DFT results

When BeZrN2 (space group P3m1) is calculated with r2SCAN meta-GGA, the computed minimum direct band gap is 2.87 eV.
We ran HSE06 hybrid DFT on Mg4N2Te (space group Fd-3m) and found that its computed minimum direct band gap is 3.22 eV and its computed E_g^SOC is 3.09 eV.
We ran r2SCAN meta-GGA on ordered In0.5GaAl0.5O3 (space group Pbcn) and found that its computed minimum direct band gap is 2.90 eV.
We ran HSE06 hybrid DFT on BaSrTcO5 (space group Pnma) and found that its computed minimum direct band gap is 1.29 eV.
We ran HSE06 hybrid DFT on Y3BiO6 (space group Ia-3) and found that its computed minimum direct band gap is 3.53 eV.
When Cs3AsO (space group Cm) is calculated with HSE06 hybrid DFT, the computed minimum direct band gap is 1.11 eV.
We ran HSE06 hybrid DFT on Cs2Mg2S3 (space group C2/m) and found that its computed minimum direct band gap is 3.94 eV.
When YBi3O6 (space group Im-3m) is calculated with HSE06 hybrid DFT, the computed minimum direct band gap is 3.37 eV.